Simulation summary

| Crystal | Space group | Case | Theory | Remark | Mean electron effective mass [m_e] |
|---|---|---|---|---|---|
| PtBr2ClI | C2/m | - | HSE06+D3(BJ) | - | 0.45 |
| CuLu3Sb2Te2 | P-4m2 | - | PBEsol | doubtful | 1.08 |
| RbSnP | R3m | - | HSE06 | - | 0.14 |
| KLiZrF6 | P312 | - | HSE06 | doubtful | 5.74 |
| AlVO4 (aluminium orthovanadate) | Fd-3m | - | HSE06 | - | 2.64 |
| MgCdZnTe2Se | C2 | - | HSE06 | - | 0.14 |
| Ti2Sn3C5 | P3m1 | - | r²SCAN-L | - | 0.75 |
| Tl2ZrCl4IBr | Cm | - | WC | - | 1.77 |
| BeHg3TeS3 | R3m | - | r2SCAN | - | 0.10 |
| CaMg2Sb2 | P-3m1 | +3% (0001) biaxial strain | GLLB-SC | - | 0.32 |
| Li2ZrI6 | R-3 | - | r²SCAN+D3(BJ) | - | 1.64 |
| In2SSe2 | Imm2 | - | PBEsol | - | 0.11 |
| B5N2P2As | I-4m2 | - | BLYP | - | 0.34 |
| NaIrS2 | P-3m1 | - | PBEsol | - | 0.37 |
| CsK2InCl6 | R-3 | - | PBEsol | - | 0.70 |
| In4S2Te3Se | P1 | - | PBEsol | - | 0.12 |
| ZnY2GeO6 | R-3 | - | BLYP | - | 0.47 |
| MgInAlSe2S2 | C2 | - | r2SCAN | - | 0.27 |
| ordered Cs2PtSTe0.5Se0.5 | Cm | - | PBEsol | doubtful | 0.87 |
| PbTi4O9 | C2 | - | LDA | - | 3.55 |
| MgTiO3 (magnesium titanium trioxide) | R32 | - | mBJ | doubtful | 2.38 |
| Sn2TaSb3O12 | P1 | - | r2SCAN | - | 0.51 |
| Na2LiVS2Se2 | P2 | - | r2SCAN | - | 2.36 |
| Mg2In2Se3Te2 | P-3m1 | - | rev-vdW-DF2 | - | 0.27 |
| Sc3BiSe4Cl4 | Cm | - | rVV10 | - | 0.94 |
| Pb2SrS3 | P-3m1 | - | WC | - | 0.23 |
| ordered CdSn0.5Si0.5N2 | I-4 | - | mBEEF | - | 0.15 |
| ordered TiPtSn0.25Si0.75 | I-42m | - | r2SCAN | doubtful | 0.61 |
| ScBiO4 | Cmmm | - | r2SCAN | - | 0.26 |
| SrAl2O4 | Fd-3m | - | HSE06 | - | 0.35 |
| Lu2MoO6 | I-42m | - | PBEsol | - | 2.48 |
| ordered Cs0.25Rb0.25K0.5Cl | P2/m | - | r2SCAN | - | 0.44 |